When Sn substituting for Ga at an a-type threading edge dislocation (TED) in hexagonal gallium(III) nitride (GaN) in No. 186 (Burgers vector 1/3⟨11-20⟩, line along [0001], glide plane (1-100), core structure: 5/7 ring, one defect per 10.4 Å of line) is calculated with dielectric-dependent r²SCAN hybrid on r²SCAN geometries (remark: the same calculation in r2SCAN missed its lab check in Si), the defect–dislocation interaction energy at defect charge q = +1, with attraction counted as positive is 0.61 eV.
We ran LDA on Pca21-phase Hf₀.₅Zr₀.₅O₂ with germanium on 6.25% of its cation sites and charge-uncompensated vacancies on 3.12% of its O sites (cell and ions relaxed to zero stress, single Hf₁₅Zr₁₅Ge₂O₆₂ SQS cell, single-domain state, 1 along the long axis, 3 along P measured from the fluorite phase) (remark: not checked against measurements) and found that its C44 is 82 GPa, its C55 is 84 GPa and its C66 is 108 GPa.